Task: estimate the hybrid DFT (HSE06) result for Al2Ga2N2PAs (Fmm2).
Answer: formation energy -0.47 eV/atom

Q: What does hybrid DFT (HSE06) give for IrCuAl2 (P4/mmm) (remark: doubtful: it includes the strain energy of another functional's geometry)?
A: The formation energy is -0.70 eV/atom.

Task: estimate the hybrid DFT (HSE06) result for GaAlB2Sb4 (Amm2).
Answer: formation energy 0.20 eV/atom

Q: What does DFT (PBEsol) give for Ti3MnAu8 (Immm) (remark: doubtful: it relaxed to a cell whose proportions differ from the given one's by over 8%)?
A: The formation energy is -0.39 eV/atom.

Q: What does vdW-DF3-opt1 give for Sc3Pd2Ga (P4/mmm)?
A: The formation energy is -0.85 eV/atom.

Task: estimate the rVV10 result for Pt4S2Se5Te (P3m1).
Answer: formation energy -0.35 eV/atom

Task: estimate the hybrid DFT (HSE06) result for LuNbAl4 (F-43m).
Answer: formation energy -0.45 eV/atom

Task: estimate the hybrid DFT (HSE06) result for Ga2In2As2PSb (P2).
Answer: formation energy -0.32 eV/atom

Task: estimate the DFT (PBEsol) result for Ta2RuV2N5 (P3m1).
Answer: formation energy -0.87 eV/atom

Q: What does PET-OMat-S (machine-learned potential) give for Mg2TaIn (P4/mmm)?
A: The formation energy is 0.20 eV/atom.

Q: What does rVV10 give for IO2F (Cc)?
A: The formation energy is -0.86 eV/atom.

Q: What does DFT (PBEsol) give for MnCo3Ga4 (P4/mmm)?
A: The formation energy is -0.28 eV/atom.